Calculations on ordered Hg0.5Cd0.5S in R3m with r²SCAN+rVV10 yield an electrons per atom (filled shells, Hg 5d) of 10, a band centre from the valence band top (filled shells, Hg 5d) of -6.29 eV, an electrons per atom (filled shells, Cd 4d) of 10, a band centre from the valence band top (filled shells, Cd 4d) of -7.90 eV, an electrons per atom (filled shells, S 3p) of 5.1 and a band centre from the valence band top (filled shells, S 3p) of -2.43 eV.
With r2SCAN, we obtain for YRhAl11 in C2/m a states at the Fermi level per eV per atom of its element (Y 4d) of 0.63, a states at the Fermi level per eV per atom of its element (Rh 4d) of 0.38 and a states at the Fermi level per eV per atom of its element (Al 3p) of 0.23.
With r2SCAN, we obtain for Hf4AlC2S in P-6m2 a colour CIELAB (L*) of 73, a colour CIELAB (a*) of 4, a colour CIELAB (b*) of 4 and a colour CIELAB (C*) of 6.
Calculations on Ca2IrSb2 in C2/m with r²SCAN+rVV10 yield a nearest neighbours (Ir–Sb) of 2.62 Å, a nearest neighbours (Ca–Ir) of 3.10 Å and a nearest neighbours (Ca–Sb) of 3.20 Å.
Calculations on ordered TlI0.2Cl0.8 in C2/m with r²SCAN+rVV10 yield a field gradient Vzz (I) of -4.81 ×10²¹ V/m², a field gradient's asymmetry (I) of 0.48, a quadrupole coupling size (I) of 80.1 MHz and a highest NQR line (I) of 23.1 MHz.
With r2SCAN, we obtain for La2MnGe3 in Pmm2 a field gradient Vzz (Mn) of 5.86 ×10²¹ V/m², a field gradient's asymmetry (Mn) of 0.19, a quadrupole coupling size (Mn) of 46.8 MHz and a highest NQR line (Mn) of 13.9 MHz.
With r2SCAN, we obtain for Sr11In3Al4 in Fm-3m a bulk modulus of 26 GPa.
Calculations on La2Au6In in P-3m1 with r2SCAN yield a field gradient Vzz (La) of -5.13 ×10²¹ V/m², a field gradient's asymmetry (La) of 0.00, a quadrupole coupling size (La) of 25.6 MHz, a highest NQR line (La) of 5.48 MHz, a field gradient Vzz (In) of 4.15 ×10²¹ V/m² and a field gradient's asymmetry (In) of 0.00.